First-principles data

Compound; Symmetry; Case; Method; Remark; ΔHf [eV/atom]; expt.
ThBi; #74; -; r²SCAN-L; doubtful: it includes the strain energy of another functional's geometry; -0.33; -
CoTaNbSb3; I212121; -; DFT (r2SCAN); -; -0.07; -
MnCo2Mg3; #123; -; hybrid DFT (HSE06); -; 0.13; -
Ti2PbN; R-3m; -; PET-MAD-S 1.6 (machine-learned potential); -; -1.05; -
Ni4AuIn; #12; -; MACE-MPA-0 (machine-learned potential); -; 0.01; -
TiAl5TaFe2; #8; -; DFT (PBEsol); -; -0.22; -
HfNbS3Te; #156; -; MS-PBEl; doubtful: it includes the strain energy of another functional's geometry; -1.00; -
Ni4AgAl3; #123; -; DFT (PBEsol); -; -0.46; -
Ca3Mg3In2Ga; #189; -; PET-OMAD-S (machine-learned potential); -; -0.37; -
RbTlAg2Te2; #164; ordered P-3m1 structure with 62% unlike-atom pairs; DFT (r2SCAN); -; -0.51; -
Ti4CrC2N3; #160; -; DFT (r2SCAN); doubtful: it includes the strain energy of another functional's geometry; -1.38; -
LiNaPb2Cl6; R3; R3 order with 38% unlike pairs; DFT (PBEsol); -; -1.43; -
Pd3Ga7; Im-3m; -; hybrid DFT (HSE06); doubtful: it includes the strain energy of another functional's geometry; -0.54; -
Hf2CN4; #164; -; DFT (PBEsol); -; -1.26; -
TaTiV2Pd12; #139; -; DFT (PBEsol); -; -0.41; -
Hf2SiGe3; #5; -; DFT-LDA; doubtful: it includes the strain energy of another functional's geometry; -0.54; -
Ge2SnS3; #59; -; DFT (r2SCAN); -; -0.25; -
Mn3NP; Cmcm; -; hybrid DFT (HSE06); doubtful; -0.27; -
RbKHgSb; #187; -; WC; doubtful: it includes the strain energy of another functional's geometry; -0.32; -
CdSnMg2O4; Pmm2; -; MS0; doubtful: it includes the strain energy of another functional's geometry; -1.70; -
TiTa2VC3; R3m; -; AM05; doubtful: it includes the strain energy of another functional's geometry; -0.62; -
SnGe2S4Te2; #8; -; rVV10; -; -0.19; -
Pt2GeSn; #43; -; PET-OMat-S (machine-learned potential); -; -0.51; -
AuZn3; #25; -; DFT (r2SCAN); -; -0.13; AuZn3 (Pm-3n): formation enthalpy -93.8 kJ/mol (298 K)